DFT results

formula; space group; case; functional; SOC-corrected G₀W₀ bandgap (HSE06 starting point) [eV]; exchange splitting of the conduction band minimum from G0W0 on top of HSE06 including spin-orbit coupling [eV]; energy of the lowest unoccupied d state above the CBM (G0W0 on HSE06, with SOC) [eV]
CuHgO2; C2/m; start: HSE06; spin-polarised G0W0 from HSE06 (with r²SCAN+U's spin-orbit coupling added); 2.71; 0.00; 0.75
iron(II) molybdate; C2/m; start: HSE06; spin-polarised G0W0 from HSE06 (with PBEsol+U's spin-orbit coupling added); 1.69; 0.00; 0.00
Cu2MnGeO4; Pmn21; start: HSE06; spin-polarised G0W0 from HSE06 (with r²SCAN+U's spin-orbit coupling added); 1.44; 0.00; 3.52
manganese(III) fluoride; C2/c; start: HSE06; spin-polarised G0W0 from HSE06 (with r²SCAN+U's spin-orbit coupling added); 4.20; 2.36; 0.00